Computed values

[rev-vdW-DF2] H atom transfer from adsorbed SiH2CH3 to the Si-terminated (112) surface of tetragonal MoSi2, leaving SiHCH3* (remark: not checked against measurements): reaction energy (each species adsorbed separately) = -0.33 eV